First-principles data

At the rev-vdW-DF2 level, atomic H on P-precovered Ir(111) (5.0 P/nm²) (1.61 nm² of surface per periodic cell) shows a closest H(ads)–Ir(surf) contact of 1.60 Å.